Relaxed structures from a DFT study of Mo((CH3)3CN)2(N(CH3)2)2 adsorbed on Si-terminated tetragonal MoSi2(112) precovered with 19.4 Mo per nm²

They can include metastable forms and reference structures, such as a clean host or a free molecule. Learned potentials proposed many of the starting structures, and made any amorphous part.

A slab (C12H30Mo65N4Si80), relaxed in rev-vdW-DF2 with the first 64 atoms held:
191
Lattice="12.8556 0 0 -0.0108 12.8556 0 0 0 30" pbc="T T F"
Si 0.033 0.033 6
Si 6.461 0.033 6
Si 3.244 3.247 6
Si 9.672 3.247 6
Si 0.028 6.461 6
Si 6.456 6.461 6
Si 3.239 9.675 6
Si 9.667 9.675 6
Si 4.03 0.817 6.673
Si 10.458 0.817 6.673
Si 0.814 4.031 6.673
Si 7.242 4.031 6.673
Si 4.025 7.245 6.673
Si 10.453 7.245 6.673
Si 0.808 10.459 6.673
Si 7.236 10.459 6.673
Mo 1.63 1.631 7.321
Mo 8.058 1.631 7.321
Mo 4.841 4.845 7.321
Mo 11.269 4.845 7.321
Mo 1.624 8.059 7.321
Mo 8.052 8.059 7.321
Mo 4.836 11.273 7.321
Mo 11.263 11.273 7.321
Si 5.657 2.445 7.968
Si 12.085 2.445 7.968
Si 2.44 5.659 7.968
Si 8.868 5.659 7.968
Si 5.652 8.873 7.968
Si 12.079 8.873 7.968
Si 2.435 12.087 7.968
Si 8.863 12.087 7.968
Si 0.015 0.015 8.641
Si 6.443 0.015 8.641
Si 3.226 3.229 8.641
Si 9.654 3.229 8.641
Si 0.01 6.443 8.641
Si 6.438 6.443 8.641
Si 3.221 9.657 8.641
Si 9.649 9.657 8.641
Mo 4.042 0.829 9.289
Mo 10.47 0.829 9.289
Mo 0.826 4.043 9.289
Mo 7.253 4.043 9.289
Mo 4.037 7.257 9.289
Mo 10.465 7.257 9.289
Mo 0.82 10.471 9.289
Mo 7.248 10.471 9.289
Si 1.642 1.643 9.937
Si 8.069 1.643 9.937
Si 4.853 4.857 9.937
Si 11.281 4.857 9.937
Si 1.636 8.071 9.937
Si 8.064 8.071 9.937
Si 4.847 11.285 9.937
Si 11.275 11.285 9.937
Si 5.639 2.427 10.609
Si 12.066 2.427 10.609
Si 2.422 5.641 10.609
Si 8.85 5.641 10.609
Si 5.633 8.855 10.609
Si 12.061 8.855 10.609
Si 2.417 12.069 10.609
Si 8.845 12.069 10.609
Mo 0.023 0.026 11.264
Mo 6.452 0.019 11.267
Mo 3.236 3.235 11.26
Mo 9.659 3.24 11.26
Mo 0.02 6.446 11.274
Mo 6.45 6.456 11.262
Mo 3.231 9.668 11.267
Mo 9.653 9.666 11.277
Si 4.054 0.824 11.931
Si 10.467 0.843 11.936
Si 0.841 4.04 11.929
Si 7.252 4.057 11.927
Si 4.037 7.277 11.938
Si 10.479 7.254 11.946
Si 0.814 10.483 11.941
Si 7.266 10.469 11.945
Si 1.633 1.604 12.545
Si 8.035 1.63 12.539
Si 4.818 4.85 12.529
Si 4.837 11.249 12.55
Si 11.273 4.822 12.553
Si 8.06 8.031 12.563
Si 1.596 8.065 12.562
Si 11.246 11.275 12.566
Mo 5.626 2.441 13.211
Mo 12.078 2.418 13.209
Mo 2.419 5.649 13.208
Mo 8.868 5.631 13.218
Mo 5.641 8.848 13.246
Mo 12.055 8.871 13.208
Mo 2.422 12.058 13.224
Mo 8.838 12.083 13.246
Si 12.835 0.049 13.927
Si 3.256 3.193 13.901
Si 9.624 3.248 13.905
Si 0.046 6.389 13.93
Si 6.403 6.479 13.916
Si 9.662 9.619 13.934
Si 3.174 9.688 13.919
Si 6.467 12.83 13.922
Si 0.894 3.925 14.647
Si 7.12 4.091 14.636
Si 4.096 0.752 14.667
Si 10.412 0.886 14.662
Si 3.96 7.332 14.686
Si 7.313 10.42 14.71
Si 0.746 10.527 14.69
Si 10.481 7.045 14.789
Mo 1.696 1.471 15.113
Mo 7.895 1.695 15.087
Mo 11.36 4.626 15.13
Mo 4.675 4.92 15.073
Mo 8.085 7.902 15.133
Mo 1.452 8.116 15.135
Mo 4.877 11.122 15.114
Mo 11.093 11.356 15.144
Mo 11.702 8.996 16.026
Mo 12.251 2.167 16.098
Mo 5.428 2.64 16.113
Mo 8.987 5.232 16.069
Mo 2.192 5.846 16.08
Mo 5.84 8.689 16.145
Mo 2.609 11.882 16.122
Mo 8.733 12.364 16.196
Mo 5.879 0.259 16.605
Mo 9.834 2.556 16.63
Mo 2.699 3.455 16.614
Mo 6.666 5.817 16.63
Mo 3.382 9.145 16.619
Mo 0.144 12.261 16.628
Mo 12.286 6.554 16.739
Mo 9.079 9.854 16.741
Mo 4.388 6.583 17.214
Mo 3.385 1.177 17.275
Mo 7.483 3.3 17.324
Mo 0.287 4.268 17.287
Mo 1.11 9.842 17.32
Mo 6.672 10.878 17.269
Mo 9.693 7.334 17.395
Mo 10.742 0.24 17.569
Mo 11.465 8.909 18.487
N 11.44 6.835 18.603
N 9.403 9.181 18.628
H 10.102 4.42 18.948
H 6.664 9.855 19.149
H 7.824 11.338 19.143
H 12.32 3.966 19.184
H 1.679 7.388 19.183
H 0.702 5.375 19.259
N 0.623 9.219 19.318
N 10.599 0.526 19.527
H 8.49 0.562 19.608
C 12.645 4.917 19.701
H 7.429 7.678 19.707
C 7.487 10.419 19.675
H 12.688 0.683 19.796
C 10.178 5.066 19.838
C 11.461 5.908 19.79
H 9.272 5.689 19.861
C 1.601 8.256 19.854
H 2.599 8.724 19.923
C 8.666 9.458 19.902
H 12.504 11.002 19.947
C 9.359 0.782 20.243
C 0.449 10.321 20.283
C 11.755 0.81 20.363
H 1.37 10.928 20.366
H 9.298 1.851 20.537
C 8.069 8.162 20.464
H 10.051 11.03 20.479
H 7.042 10.744 20.628
H 11.718 1.854 20.74
H 10.182 4.43 20.741
H 0.087 4.544 20.694
H 8.85 7.453 20.761
H 1.321 7.916 20.869
C 9.64 10.1 20.9
C 11.569 6.697 21.103
H 12.471 7.317 21.135
H 10.475 9.417 21.125
H 9.292 0.181 21.173
H 10.699 7.35 21.235
H 11.782 0.145 21.252
H 0.198 9.927 21.288
H 7.455 8.38 21.353
H 9.138 10.332 21.853
H 11.596 6.003 21.957

A slab (C12H30Mo65N4Si80), relaxed in rev-vdW-DF2 with the first 64 atoms held:
191
Lattice="12.8556 0 0 -0.0108 12.8556 0 0 0 30" pbc="T T F"
Si 0.033 0.033 6
Si 6.461 0.033 6
Si 3.244 3.247 6
Si 9.672 3.247 6
Si 0.028 6.461 6
Si 6.456 6.461 6
Si 3.239 9.675 6
Si 9.667 9.675 6
Si 4.03 0.817 6.673
Si 10.458 0.817 6.673
Si 0.814 4.031 6.673
Si 7.242 4.031 6.673
Si 4.025 7.245 6.673
Si 10.453 7.245 6.673
Si 0.808 10.459 6.673
Si 7.236 10.459 6.673
Mo 1.63 1.631 7.321
Mo 8.058 1.631 7.321
Mo 4.841 4.845 7.321
Mo 11.269 4.845 7.321
Mo 1.624 8.059 7.321
Mo 8.052 8.059 7.321
Mo 4.836 11.273 7.321
Mo 11.263 11.273 7.321
Si 5.657 2.445 7.968
Si 12.085 2.445 7.968
Si 2.44 5.659 7.968
Si 8.868 5.659 7.968
Si 5.652 8.873 7.968
Si 12.079 8.873 7.968
Si 2.435 12.087 7.968
Si 8.863 12.087 7.968
Si 0.015 0.015 8.641
Si 6.443 0.015 8.641
Si 3.226 3.229 8.641
Si 9.654 3.229 8.641
Si 0.01 6.443 8.641
Si 6.438 6.443 8.641
Si 3.221 9.657 8.641
Si 9.649 9.657 8.641
Mo 4.042 0.829 9.289
Mo 10.47 0.829 9.289
Mo 0.826 4.043 9.289
Mo 7.253 4.043 9.289
Mo 4.037 7.257 9.289
Mo 10.465 7.257 9.289
Mo 0.82 10.471 9.289
Mo 7.248 10.471 9.289
Si 1.642 1.643 9.937
Si 8.069 1.643 9.937
Si 4.853 4.857 9.937
Si 11.281 4.857 9.937
Si 1.636 8.071 9.937
Si 8.064 8.071 9.937
Si 4.847 11.285 9.937
Si 11.275 11.285 9.937
Si 5.639 2.427 10.609
Si 12.066 2.427 10.609
Si 2.422 5.641 10.609
Si 8.85 5.641 10.609
Si 5.633 8.855 10.609
Si 12.061 8.855 10.609
Si 2.417 12.069 10.609
Si 8.845 12.069 10.609
Mo 0.023 0.025 11.262
Mo 6.456 0.026 11.263
Mo 3.237 3.238 11.27
Mo 9.662 3.235 11.279
Mo 0.02 6.448 11.264
Mo 6.441 6.454 11.277
Mo 3.227 9.665 11.259
Mo 9.663 9.667 11.258
Si 4.056 0.832 11.931
Si 10.467 0.85 11.94
Si 0.839 4.041 11.933
Si 10.476 7.25 11.938
Si 4.038 7.264 11.931
Si 0.816 10.482 11.927
Si 7.27 10.469 11.929
Si 7.249 4.058 11.95
Si 1.627 1.614 12.546
Si 1.601 8.056 12.54
Si 4.839 11.249 12.528
Si 11.243 11.276 12.54
Si 8.028 1.645 12.57
Si 11.267 4.822 12.562
Si 4.823 4.85 12.581
Si 8.06 8.031 12.552
Mo 5.626 2.437 13.218
Mo 12.076 2.42 13.234
Mo 2.42 5.649 13.222
Mo 8.856 5.634 13.22
Mo 5.65 8.848 13.204
Mo 12.055 8.86 13.214
Mo 2.426 12.057 13.216
Mo 8.835 12.083 13.237
Si 12.833 0.052 13.914
Si 3.26 3.216 13.935
Si 9.605 3.263 13.945
Si 0.039 6.41 13.918
Si 9.689 9.621 13.905
Si 3.18 9.68 13.897
Si 6.464 12.844 13.917
Si 6.407 6.47 13.954
Si 4.063 0.694 14.63
Si 3.926 7.315 14.649
Si 10.396 0.91 14.696
Si 0.886 3.964 14.663
Si 10.536 7.161 14.678
Si 7.311 10.403 14.655
Si 0.726 10.521 14.668
Si 7.088 4.11 14.808
Mo 1.683 1.471 15.105
Mo 7.891 1.673 15.148
Mo 11.351 4.682 15.126
Mo 8.132 7.917 15.117
Mo 1.458 8.127 15.101
Mo 4.897 11.097 15.074
Mo 11.113 11.335 15.092
Mo 4.669 4.936 15.188
Mo 5.262 2.537 16.048
Mo 12.282 2.248 16.133
Mo 9.043 5.34 16.094
Mo 2.15 5.83 16.101
Mo 5.835 8.644 16.067
Mo 11.809 9.038 16.1
Mo 2.611 11.846 16.123
Mo 8.673 12.25 16.103
Mo 5.786 0.184 16.594
Mo 3.442 9.107 16.613
Mo 9.086 9.807 16.592
Mo 0.241 12.285 16.619
Mo 9.778 2.695 16.745
Mo 2.535 3.45 16.667
Mo 12.29 6.657 16.655
Mo 6.643 6.024 16.837
Mo 10.85 0.242 17.243
Mo 1.13 9.764 17.248
Mo 6.599 10.764 17.232
Mo 3.286 1.078 17.308
Mo 4.273 6.688 17.278
Mo 7.281 3.486 17.399
Mo 0.114 4.356 17.372
Mo 9.785 7.459 17.361
H 7.748 0.388 18.633
N 8.98 2.874 18.608
N 6.967 5.152 18.749
H 11.664 3.409 18.772
Mo 9.037 5.067 18.784
H 4.043 5.43 18.934
H 9.875 12.815 19.081
H 5.169 3.222 19.175
H 7.11 7.757 19.222
H 11.084 1.377 19.296
H 5.005 7.016 19.332
H 12.739 4.824 19.426
N 9.19 7.338 19.364
H 8.141 9.185 19.457
C 7.698 0.962 19.575
H 6.763 1.534 19.556
C 11.863 4.105 19.641
C 4.743 5.973 19.636
C 10.16 0.884 19.664
C 8.947 1.844 19.717
C 8.005 8.119 19.743
C 5.993 5.116 19.906
H 11.262 7.413 19.868
H 10.432 8.992 19.86
N 10.682 4.823 19.988
C 5.489 3.682 20.128
C 10.324 7.923 20.117
H 7.641 0.241 20.408
H 12.251 3.459 20.456
H 6.26 3.064 20.598
H 4.139 6.076 20.551
H 10.398 0.478 20.66
H 4.615 3.69 20.802
H 7.856 8.085 20.838
C 8.947 2.49 21.11
H 8.252 3.337 21.163
C 6.622 5.605 21.225
H 10.146 7.858 21.207
H 7.664 5.266 21.319
H 6.612 6.696 21.308
H 9.945 2.852 21.375
C 10.749 5.266 21.37
H 11.594 5.96 21.544
H 9.822 5.771 21.669
H 8.641 1.748 21.864
H 10.901 4.409 22.057
H 6.055 5.197 22.076

A slab (C12H30Mo65N4Si80), relaxed in rev-vdW-DF2 with the first 64 atoms held:
191
Lattice="12.8556 0 0 -0.0108 12.8556 0 0 0 30" pbc="T T F"
Si 0.033 0.033 6
Si 6.461 0.033 6
Si 3.244 3.247 6
Si 9.672 3.247 6
Si 0.028 6.461 6
Si 6.456 6.461 6
Si 3.239 9.675 6
Si 9.667 9.675 6
Si 4.03 0.817 6.673
Si 10.458 0.817 6.673
Si 0.814 4.031 6.673
Si 7.242 4.031 6.673
Si 4.025 7.245 6.673
Si 10.453 7.245 6.673
Si 0.808 10.459 6.673
Si 7.236 10.459 6.673
Mo 1.63 1.631 7.321
Mo 8.058 1.631 7.321
Mo 4.841 4.845 7.321
Mo 11.269 4.845 7.321
Mo 1.624 8.059 7.321
Mo 8.052 8.059 7.321
Mo 4.836 11.273 7.321
Mo 11.263 11.273 7.321
Si 5.657 2.445 7.968
Si 12.085 2.445 7.968
Si 2.44 5.659 7.968
Si 8.868 5.659 7.968
Si 5.652 8.873 7.968
Si 12.079 8.873 7.968
Si 2.435 12.087 7.968
Si 8.863 12.087 7.968
Si 0.015 0.015 8.641
Si 6.443 0.015 8.641
Si 3.226 3.229 8.641
Si 9.654 3.229 8.641
Si 0.01 6.443 8.641
Si 6.438 6.443 8.641
Si 3.221 9.657 8.641
Si 9.649 9.657 8.641
Mo 4.042 0.829 9.289
Mo 10.47 0.829 9.289
Mo 0.826 4.043 9.289
Mo 7.253 4.043 9.289
Mo 4.037 7.257 9.289
Mo 10.465 7.257 9.289
Mo 0.82 10.471 9.289
Mo 7.248 10.471 9.289
Si 1.642 1.643 9.937
Si 8.069 1.643 9.937
Si 4.853 4.857 9.937
Si 11.281 4.857 9.937
Si 1.636 8.071 9.937
Si 8.064 8.071 9.937
Si 4.847 11.285 9.937
Si 11.275 11.285 9.937
Si 5.639 2.427 10.609
Si 12.066 2.427 10.609
Si 2.422 5.641 10.609
Si 8.85 5.641 10.609
Si 5.633 8.855 10.609
Si 12.061 8.855 10.609
Si 2.417 12.069 10.609
Si 8.845 12.069 10.609
Mo 0.021 0.021 11.26
Mo 6.456 0.028 11.271
Mo 3.235 3.234 11.261
Mo 9.663 3.237 11.281
Mo 0.018 6.446 11.273
Mo 6.446 6.456 11.267
Mo 3.228 9.665 11.271
Mo 9.658 9.669 11.258
Si 4.058 0.827 11.93
Si 10.465 0.844 11.934
Si 0.831 4.035 11.93
Si 7.258 4.062 11.94
Si 4.035 7.269 11.933
Si 10.479 7.252 11.942
Si 0.816 10.477 11.932
Si 7.263 10.469 11.932
Si 1.626 1.602 12.532
Si 4.817 4.855 12.538
Si 4.837 11.253 12.544
Si 11.234 11.274 12.541
Si 8.039 1.648 12.58
Si 11.268 4.816 12.583
Si 8.067 8.037 12.557
Si 1.596 8.062 12.565
Mo 5.631 2.445 13.235
Mo 12.072 2.424 13.21
Mo 2.415 5.649 13.195
Mo 8.865 5.637 13.214
Mo 5.64 8.846 13.238
Mo 12.057 8.855 13.209
Mo 2.421 12.057 13.206
Mo 8.84 12.083 13.221
Si 6.489 0.016 13.932
Si 12.849 0.026 13.905
Si 3.246 3.184 13.896
Si 0.016 6.401 13.908
Si 9.678 9.636 13.919
Si 3.176 9.683 13.938
Si 9.625 3.288 13.979
Si 6.418 6.483 13.952
Si 4.096 0.715 14.645
Si 0.875 3.855 14.638
Si 7.291 10.383 14.643
Si 10.318 0.917 14.694
Si 7.157 4.12 14.688
Si 10.543 7.151 14.69
Si 3.874 7.313 14.683
Si 0.669 10.541 14.682
Mo 1.729 1.425 15.086
Mo 4.637 4.92 15.078
Mo 8.127 7.95 15.118
Mo 1.384 8.146 15.147
Mo 4.911 11.115 15.1
Mo 11.078 11.38 15.099
Mo 7.886 1.748 15.178
Mo 11.366 4.646 15.212
Mo 1.941 5.775 16.018
Mo 12.284 2.031 16.064
Mo 5.331 2.62 16.098
Mo 5.796 8.64 16.13
Mo 11.62 9.054 16.077
Mo 2.589 11.757 16.088
Mo 8.518 12.236 16.079
Mo 9.08 5.48 16.153
Mo 5.768 0.247 16.626
Mo 2.643 3.466 16.634
Mo 6.579 5.879 16.629
Mo 3.421 9.086 16.66
Mo 8.887 9.835 16.679
Mo 0.292 12.192 16.736
Mo 9.982 2.649 16.765
Mo 12.08 6.781 16.84
Mo 3.246 1.129 17.232
Mo 4.125 6.509 17.154
Mo 10.727 12.844 17.201
Mo 7.577 3.493 17.285
Mo 0.062 4.113 17.306
Mo 1.016 9.689 17.264
Mo 6.495 10.755 17.3
Mo 9.477 7.43 17.699
Mo 10.299 5.079 18.486
H 7.002 5.462 18.566
H 0.961 7.804 18.619
N 9.224 3.257 18.654
N 11.314 7.005 18.734
H 6.882 1.783 18.808
H 11.141 9.778 18.968
H 9.015 0.549 19.053
H 6.634 7.146 19.24
H 11.49 2.108 19.267
N 12.255 4.076 19.277
H 0.504 9.491 19.286
C 7.219 6.217 19.379
H 6.681 3.46 19.485
N 8.651 6.472 19.488
C 0.501 8.377 19.459
C 7.146 2.461 19.653
H 0.618 5.785 19.654
H 0.321 2.233 19.811
C 12.184 2.72 19.849
C 11.903 7.915 19.808
C 8.669 2.544 19.86
H 1.417 4.217 19.929
C 11.085 9.219 19.915
C 9.172 1.099 20.005
C 0.464 4.769 20.03
H 10.026 9.058 20.145
H 10.226 1.042 20.302
H 6.817 5.698 20.275
H 1.198 8.265 20.303
H 6.617 2.043 20.525
H 11.516 9.857 20.707
H 8.58 0.573 20.772
C 8.778 7.049 20.835
H 11.868 2.761 20.91
H 8.144 7.953 20.929
C 8.95 3.34 21.14
H 8.452 4.316 21.099
H 0.212 4.806 21.105
H 9.797 7.319 21.074
H 11.411 6.267 21.203
C 11.954 7.22 21.205
H 10.027 3.51 21.276
H 0.128 7.004 21.514
H 8.43 6.329 21.601
H 8.572 2.796 22.021
H 11.519 7.868 21.98

A slab (C12H30Mo65N4Si80), relaxed in rev-vdW-DF2 with the first 64 atoms held:
191
Lattice="12.8556 0 0 -0.0108 12.8556 0 0 0 30" pbc="T T F"
Si 0.033 0.033 6
Si 6.461 0.033 6
Si 3.244 3.247 6
Si 9.672 3.247 6
Si 0.028 6.461 6
Si 6.456 6.461 6
Si 3.239 9.675 6
Si 9.667 9.675 6
Si 4.03 0.817 6.673
Si 10.458 0.817 6.673
Si 0.814 4.031 6.673
Si 7.242 4.031 6.673
Si 4.025 7.245 6.673
Si 10.453 7.245 6.673
Si 0.808 10.459 6.673
Si 7.236 10.459 6.673
Mo 1.63 1.631 7.321
Mo 8.058 1.631 7.321
Mo 4.841 4.845 7.321
Mo 11.269 4.845 7.321
Mo 1.624 8.059 7.321
Mo 8.052 8.059 7.321
Mo 4.836 11.273 7.321
Mo 11.263 11.273 7.321
Si 5.657 2.445 7.968
Si 12.085 2.445 7.968
Si 2.44 5.659 7.968
Si 8.868 5.659 7.968
Si 5.652 8.873 7.968
Si 12.079 8.873 7.968
Si 2.435 12.087 7.968
Si 8.863 12.087 7.968
Si 0.015 0.015 8.641
Si 6.443 0.015 8.641
Si 3.226 3.229 8.641
Si 9.654 3.229 8.641
Si 0.01 6.443 8.641
Si 6.438 6.443 8.641
Si 3.221 9.657 8.641
Si 9.649 9.657 8.641
Mo 4.042 0.829 9.289
Mo 10.47 0.829 9.289
Mo 0.826 4.043 9.289
Mo 7.253 4.043 9.289
Mo 4.037 7.257 9.289
Mo 10.465 7.257 9.289
Mo 0.82 10.471 9.289
Mo 7.248 10.471 9.289
Si 1.642 1.643 9.937
Si 8.069 1.643 9.937
Si 4.853 4.857 9.937
Si 11.281 4.857 9.937
Si 1.636 8.071 9.937
Si 8.064 8.071 9.937
Si 4.847 11.285 9.937
Si 11.275 11.285 9.937
Si 5.639 2.427 10.609
Si 12.066 2.427 10.609
Si 2.422 5.641 10.609
Si 8.85 5.641 10.609
Si 5.633 8.855 10.609
Si 12.061 8.855 10.609
Si 2.417 12.069 10.609
Si 8.845 12.069 10.609
Mo 0.018 0.024 11.273
Mo 6.449 0.021 11.26
Mo 3.235 3.236 11.271
Mo 9.659 3.238 11.261
Mo 0.023 6.451 11.267
Mo 6.451 6.456 11.271
Mo 3.233 9.666 11.258
Mo 9.657 9.666 11.281
Si 4.048 0.825 11.932
Si 10.462 0.834 11.93
Si 0.838 4.042 11.933
Si 7.251 4.059 11.929
Si 4.035 7.271 11.932
Si 10.484 7.261 11.94
Si 0.816 10.485 11.942
Si 7.263 10.466 11.934
Si 8.029 1.628 12.532
Si 4.821 4.846 12.544
Si 11.279 4.821 12.538
Si 4.837 11.244 12.541
Si 1.633 1.602 12.565
Si 8.069 8.04 12.579
Si 1.603 8.073 12.557
Si 11.234 11.272 12.583
Mo 5.627 2.431 13.206
Mo 12.075 2.42 13.195
Mo 2.413 5.647 13.239
Mo 8.868 5.633 13.235
Mo 5.648 8.85 13.221
Mo 12.057 8.87 13.214
Mo 2.417 12.065 13.209
Mo 8.842 12.074 13.21
Si 12.829 0.021 13.909
Si 3.253 3.184 13.938
Si 9.609 3.249 13.896
Si 6.439 6.489 13.932
Si 3.2 9.686 13.919
Si 6.443 12.849 13.905
Si 0.05 6.424 13.952
Si 9.708 9.627 13.979
Si 10.282 0.878 14.638
Si 7.139 4.096 14.644
Si 3.949 7.3 14.643
Si 4.113 0.678 14.682
Si 0.882 3.881 14.683
Si 10.542 7.16 14.687
Si 7.336 10.318 14.694
Si 0.715 10.549 14.69
Mo 1.717 1.391 15.148
Mo 7.851 1.73 15.086
Mo 11.345 4.641 15.078
Mo 4.683 4.921 15.1
Mo 1.515 8.133 15.118
Mo 4.943 11.088 15.099
Mo 8.17 7.887 15.178
Mo 11.063 11.369 15.212
Mo 12.2 1.946 16.017
Mo 5.327 2.599 16.088
Mo 9.043 5.332 16.097
Mo 2.209 5.803 16.131
Mo 5.801 8.527 16.078
Mo 2.616 11.629 16.077
Mo 8.448 12.285 16.064
Mo 11.9 9.084 16.152
Mo 9.891 2.646 16.634
Mo 6.67 5.768 16.626
Mo 12.301 6.583 16.629
Mo 5.762 0.303 16.737
Mo 2.656 3.429 16.66
Mo 3.4 8.896 16.678
Mo 9.068 9.984 16.765
Mo 0.342 12.087 16.838
Mo 7.553 3.246 17.232
Mo 0.078 4.13 17.154
Mo 6.404 10.737 17.201
Mo 10.538 0.065 17.307
Mo 3.26 1.025 17.265
Mo 4.322 6.506 17.301
Mo 9.915 7.579 17.285
Mo 0.994 9.486 17.697
Mo 11.496 10.303 18.483
H 1.366 0.966 18.602
H 11.885 7.008 18.566
N 9.677 9.226 18.653
N 0.564 11.322 18.733
H 8.209 6.881 18.806
H 3.338 11.167 18.961
H 6.969 9.009 19.055
H 0.716 6.643 19.237
H 3.048 0.536 19.298
H 8.522 11.489 19.266
N 10.489 12.258 19.277
C 12.642 7.226 19.378
C 1.932 0.519 19.454
H 9.886 6.682 19.483
N 0.039 8.659 19.486
H 12.205 0.626 19.656
C 8.887 7.146 19.651
H 8.654 0.32 19.811
C 1.471 11.917 19.805
C 9.132 12.184 19.848
H 10.635 1.42 19.935
C 8.966 8.669 19.86
C 2.781 11.108 19.909
C 11.19 0.468 20.033
C 7.52 9.168 20.006
H 2.627 10.048 20.14
H 1.797 1.221 20.29
H 12.125 6.824 20.275
H 7.461 10.221 20.302
H 8.469 6.614 20.522
H 3.418 11.544 20.699
H 6.997 8.575 20.774
C 0.62 8.787 20.831
H 1.523 8.152 20.923
H 9.173 11.868 20.909
H 11.229 0.213 21.107
H 10.742 8.459 21.095
C 9.762 8.952 21.138
H 0.891 9.806 21.067
H 12.683 11.415 21.203
C 0.779 11.962 21.204
H 9.928 10.029 21.276
H 0.571 0.134 21.517
H 12.757 8.441 21.6
H 9.222 8.57 22.02
H 1.431 11.527 21.976
